Simulation summary

| Compound | Symmetry | Functional | Result |
|---|---|---|---|
| AgIn2AsS2 | Cc | r2SCAN | volume 26.0 Å³/atom |
| MoSi2-type CuZr2 (103) surface | - | r2SCAN | surface energy 1.74 J/m2 |